detailed balance with unit sticking on RPBE//rev-vdW-DF2 predicts that O2 adsorbed on δ-Ni2Si(100) (b < a < c setting) with Ni termination (remark: the same calculation in rev-vdW-DF2 missed its lab check on binding energies; some starts fell apart, so it may be short-lived) has a log10(kd/s⁻¹) for desorption at 200 °C of 4.5, a log10(kd/s⁻¹) for desorption at 300 °C of 6.5 and a log10(kd/s⁻¹) for desorption at 400 °C of 7.9.